the reaction CH3CH2CH2CH3* → CH3CH2CH2CH2* + H* on Ir(211) was studied in rev-vdW-DF2 (remark: not checked against measurements), where its reaction energy (each species adsorbed separately) equals -0.66 eV.

The etch step F2(g) → 2 F (near the surface, with no covalent bond to it), with none of the surface's bonds parted (the first reaction of F2 near the Si-N back bond of (*N)2SiF2; once the site has reacted with 1 HF; the site also has a dative bond to *NH2) on β-Si3N4(0001) terminated with 6.0 NH2/nm² and 6.0 NH/nm² (1.50 nm² cell) was studied in RPBE//r2SCAN+rVV10 (remark: not checked against measurements; its electronic state is in doubt), where its reaction energy (from the separated reactants to the product) equals -1.24 eV.